DFT results

tellurium(VI) oxide [Cmcm, orthorhombic] by r2SCAN+rVV10 → E_form -0.88 eV atom⁻¹ [experimental value: TeO3 (R-3c): formation enthalpy = -348 kJ/mol (298 K)]
intermetallic Co2NiAl4 [P4/mmm, tetragonal] by DFT (r2SCAN) → largest site-resolved magnetic moment 0.82 μ_B, magnetization 0.00 T, abs((N_↑ − N_↓)/(N_↑ + N_↓)) at EF 0.00 %, energetic preference for ferromagnetism over the lowest-lying alternative ordering -11 meV per magnetic atom
PtO2(NO2)(NO3) [P-3] by r2SCAN+rVV10 → crystallographic density Dx 4.70 g/cm³, energy above the convex hull of competing phases 55 meV atom⁻¹, cohesive energy (E_coh) 3.86 eV atom⁻¹
tricalcium dinitride [Pnma, orthorhombic], nonmagnetic calculation by DFT (r2SCAN) → calculated min. direct gap 1.07 eV [experimental value: Ca3N2 (α, anti-bixbyite, Ia-3): band gap = 1.55 eV]
GeBPO5 [C2/c, monoclinic] by r2SCAN+rVV10 → crystallographic density Dx 3.44 g/cm³, energy above the convex hull of competing phases 33 meV atom⁻¹, cohesive energy (E_coh) 5.73 eV atom⁻¹
BeZrSiO5 [P21/c, monoclinic] by DFT (r2SCAN) → E_form -3.19 eV atom⁻¹
intermetallic MgAu4Al3 [R3, rhombohedral] by DFT (r2SCAN) → crystallographic density Dx 11.10 g/cm³, energy above the convex hull of competing phases 72 meV atom⁻¹, cohesive energy (E_coh) 3.67 eV atom⁻¹, Fermi-level density of states 0.31 per eV per atom
Zr6Ta2NbC2N7 (10-17) [R3m, rhombohedral] by DFT (r2SCAN) → E_surf 2.08 J m-2